Crystal & Symmetry & Functional & Mixing enthalpy with respect to I$\bar{4}$2d Ti$_{2}$FePtSb$_{2}$ and I$\bar{4}$2d Ti$_{2}$FePdSb$_{2}$ [meV/atom] \\
\hline
Ti$_{4}$Fe$_{2}$PdPtSb$_{4}$ & I$\bar{4}$ & DFT-PBEsol & 0.165 \\